tetragonal Au4 Pt1 (I4/m), -0.75% equibiaxial strain in (100); DFT (r2SCAN); calculated E<sub>gap</sub>: 0.0 eV